Calculated properties

Within RPBE at r2SCAN's lattice, Mg on Zr's site next to N on O's site in monoclinic ZrO2 (P21/c) (charge +3, at a 3-fold site of O, C1 symmetry) is found to have a mean N–O distance (defect N to 2 O neighbours) of 1.285 Å.
Li_Mg–N_O in periclase (magnesium monoxide) (defect charge +3, Cs point symmetry) was studied in HSE06 at r2SCAN's lattice, where its mean N–O distance (defect N to 2 O neighbours) equals 1.358 Å and its mean Li–O distance (defect Li to 3 O neighbours) equals 1.844 Å.
N on O's site next to a vacancy of La in hexagonal La2O3 (P-3m1) (charge +1, at a 4-fold site of O, C1 symmetry) was studied in RPBE at r2SCAN's lattice, where its mean N–O distance (defect N to 2 O neighbours) equals 1.385 Å.